At the r2SCAN level, Ni2HfSi (P6_3/mmc) shows an atomic volume of 13 Å³/atom.
According to r2SCAN, Hf2NbIn (Fm-3m) has an atomic volume of 21 Å³/atom.